First-principles data

Calculations on a neutral vacancy on the Te sublattice (site 3 of 4) in GeSc4Te7 (space group P-3m1) (36-atom simulation cell, with respect to the elemental phases) with LDA (remark: doubtful: it includes the strain energy of another functional's geometry) yield a formation energy of 3.50 eV.

With revTPSS, we obtain for the (010) surface plane of AlGa2As3 (space group Imm2) (6.1 Å thick layer) an electron affinity of 4.93 eV.

Calculations on ordered Mg0.4Cd0.4Hg0.2Te0.6Se0.4 (space group C2) with PBEsol yield a volume of 31.2 Å³/atom.

With PBE, we obtain for the (111) surface of NiTi2 (space group Fm-3m) (13.3 Å film) a work function of 2.26 eV.

With SCAN, we obtain for Ga substituting for Sb in TiSb2 (space group I4/mcm) (1 in 16) a density of states within about 0.4 eV of the Fermi level of 0.428 states/eV per atom.

With r²SCAN, we obtain for the (100) surface plane of dinickel boride (Ni2B) (space group I4/mcm) (7.4 Å thick layer) a surface energy of 2.95 J/m2.

Calculations on the (110) surface plane of Al5Ni2PtRu2 (space group P4/mmm) (6.4 Å thick layer) with r²SCAN+rVV10 yield a density of states within about 0.2 eV of the Fermi level of 0.414 states/eV per atom.

With PBE, we obtain for ScInO3 (space group R3c) a formation energy of -2.52 eV/atom.